Calculated properties

HSE06+D3 gives HfW2O8 in P-3m1 (+0.8% biaxial strain in the (0001) plane) an a-axis length of 5.890 Å, a unit cell dimension c of 6.096 Å, a ρ of 6.112 g cm⁻³, a ⟨dNN⟩ of 1.791 Å, a d_min(W–first shell) of 1.718 Å and a largest W–ligand distance in the first coordination shell of 1.796 Å.

r2SCAN+rVV10 predicts that ZrMoTe4 in Pmmn has an a-axis length of 3.713 Å, a unit-cell edge length b of 13.93 Å, a unit cell dimension c of 6.467 Å, a ρ of 6.926 g cm⁻³ and a ⟨dNN⟩ of 2.776 Å.

r²SCAN gives Sr2AlO3H in I4mm an a-axis length of 3.754 Å, a unit cell dimension c of 12.84 Å, a ρ of 4.611 g cm⁻³, a ⟨dNN⟩ of 2.128 Å, a d_min(Sr–first shell) of 2.488 Å and a largest Sr–ligand distance in the first coordination shell of 2.686 Å.

Experimentally, Bi2O3 (P-421c) has a = 7.743, c = 5.631 Å (β) and a density of 9.14 g/cm³ (β, tetragonal). r²SCAN predicts that tetragonal β-Bi2O3 has an a-axis length of 7.851 Å, a unit cell dimension c of 5.635 Å, a ρ of 8.911 g cm⁻³ and a ⟨dNN⟩ of 2.113 Å.

r²SCAN predicts that ordered In0.4Ga0.6P0.4As0.6 in Imm2 has an a-axis length of 4.054 Å, a unit-cell edge length b of 4.074 Å, a unit cell dimension c of 28.93 Å, a ρ of 5.044 g cm⁻³ and a ⟨dNN⟩ of 2.456 Å.

r²SCAN gives ordered In0.25Al0.75N in Pm (+1% equibiaxial strain in (010)) an a-axis length of 5.241 Å, a unit-cell edge length b of 3.176 Å, a unit cell dimension c of 5.647 Å, a ρ of 4.449 g cm⁻³, a ⟨dNN⟩ of 1.920 Å and a d_min(N–first shell) of 1.844 Å.

r²SCAN predicts that AlBP2 in P3m1 (-2% uniaxial strain along [11-20]) has an a-axis length of 3.503 Å, a unit cell dimension c of 6.000 Å, a ρ of 2.631 g cm⁻³, a ⟨dNN⟩ of 2.078 Å, a d_min(Al–first shell) of 2.252 Å and a largest Al–ligand distance in the first coordination shell of 2.373 Å.

r²SCAN gives Ga2STe2 in Imm2 (P = 4 GPa) an a-axis length of 4.033 Å, a unit-cell edge length b of 11.78 Å, a unit cell dimension c of 5.487 Å, a ρ of 5.435 g cm⁻³, a ⟨dNN⟩ of 2.367 Å and a d_min(Te–first shell) of 2.600 Å.

r²SCAN predicts that ordered Cd0.25Zn0.75S0.5Te0.5 in R3m has an a-axis length of 4.130 Å, a unit cell dimension c of 41.14 Å, a ρ of 5.146 g cm⁻³ and a ⟨dNN⟩ of 2.466 Å.

HSE06 predicts that Ba2RuInO6 in Fm-3m (+1.5% equibiaxial strain in (111)) (remark: not the ground state) has an a-axis length of 8.241 Å, a ρ of 6.965 g cm⁻³, a ⟨dNN⟩ of 2.159 Å, a d_min(In–first shell) of 2.166 Å, a largest In–ligand distance in the first coordination shell of 2.166 Å and a strain component in the direction normal to (111) of -1.063 %.

r²SCAN gives BiGaSO6 in P312 an a-axis length of 4.878 Å, a unit cell dimension c of 4.922 Å, a ρ of 6.659 g cm⁻³ and a ⟨dNN⟩ of 1.790 Å.

Measurements on unstrained SnSe2 (trigonal, P-3m1) find a density of 6.01 g/cm³. HSE06 gives SnSe2 in I-42d (-1.5% axial strain in the [110] direction) an a-axis length of 6.182 Å, a unit cell dimension c of 10.44 Å, a ρ of 4.607 g cm⁻³, a ⟨dNN⟩ of 2.541 Å, a d_min(Se–first shell) of 2.541 Å and a largest Se–ligand distance in the first coordination shell of 2.541 Å.